r2SCAN+rVV10 predicts that silver telluride (AgTe5) (No. 63) has a silver 4d density of states at the Fermi energy per eV per silver atom of 0.15, a tellurium 5s density of states at the Fermi energy per eV per tellurium atom of 0.028 and a tellurium 5p density of states at the Fermi energy per eV per tellurium atom of 0.55.
r²SCAN gives BiRe2O6 (C2/c) (remark: metallic, and in good metals electrons carry most of the heat) an electronic thermal conductivity at 300 K from the Wiedemann–Franz law (PBEsol) of 19 W/m·K, a K/G of 1.71, a vl of 5.31 km/s, a transverse acoustic velocity of 3.04 km/s, a Debye sound velocity vD of 3.38 km/s, a Debye temperature of 437 K and a theoretical minimum κL of 1.2 W/m·K.